Calculations on Sc at the Σ11 (113)[1-10] STGB in fcc Cu (with 1.18 solute atoms per square nanometre) with RPBE (remark: the same calculation in r2SCAN missed its lab check) yield a segregation energy from its most stable site in bulk Cu (negative if bound) (most stable site) of -0.30 eV.